DFT results

Q: What does r2SCAN+D3(BJ) give for CsO4Br(001) [I4_1/amd, tetragonal] (7.4 Å thick film)?
A: The calculated E_gap is 4.47 eV.

Task: estimate the hybrid DFT (HSE06) result for K2MnH6(110) [Fm-3m, cubic] (5.7 Å thick film).
Answer: calculated E_gap 4.59 eV

Task: estimate the PBE0-1/3 result for TiSe2O6 [P2_1/c, monoclinic].
Answer: calculated E_gap 5.50 eV

Task: estimate the hybrid DFT (HSE06) result for a (010) film of IrCo (about 8 Å thick ({0001} on the underlying hexagonal axes), with Pt for the outermost Co).
Answer: calculated E_gap 0.00 eV

Task: estimate the DFT (r2SCAN) result for Mn2Fe(100) [C2/m, monoclinic] (8.6 Å thick film) (remark: doubtful).
Answer: calculated E_gap 0.00 eV

Q: What does DFT-PBEsol give for the (11-20) surface of Zr2PbC [P63/mmc] (8.4 Å film)?
A: The calculated E_gap is 0.00 eV.

Task: estimate the DFT (r2SCAN) result for sodium copper trifluoride(001) [Pnma, orthorhombic] (5.4 Å thick film).
Answer: calculated E_gap 1.40 eV

Task: estimate the hybrid DFT (HSE06) result for Al2BPAs2(11-20) [P3m1, trigonal] (7.5 Å thick film).
Answer: calculated E_gap 1.40 eV